First-principles data

crystal; space group; case; theory; n(589 nm) with excitonic effects; experiment
9R perovskite barium metasilicate; -; +0.75% biaxial strain in the (0001) plane; HSE06+BSE; 1.975; unstrained BaSiO3 (P212121): refractive index 1.67
trigonal Na2SrSe2; P-3m1; -; HSE06+BSE; 2.482; -